Calculated properties

DFT (PBEsol) gives randomly placed Mo atoms on Rh sites in Rh in Fm-3m (5.8 per 100 lattice sites) a Fermi-level DOS per atom of 1.2 states/(eV atom).